DFT results

formula, case, theory, "nearest-neighbour Li–Te distance, charge state 0 [Å]", magnitude of the Li displacement from its lattice site for defect charge 0 [Å], "nearest-neighbour Li–Te distance, charge state -3 [Å]", magnitude of the Li displacement from its lattice site for defect charge -3 [Å]
2H-MoTe2, Li_Mo center, r2SCAN+rVV10, 2.70, 0.56, 2.75, 0.13